Calculated properties

| Crystal | Space group | Case | Functional | HSE06+MBD-FI exfoliation energy [meV/Å^2] |
|---|---|---|---|---|
| barium tetrafluorostannate | #129 | scheme: MBD-FI, parts: layers | HSE06+MBD-FI (on r2SCAN+rVV10's structures) | 17.3 |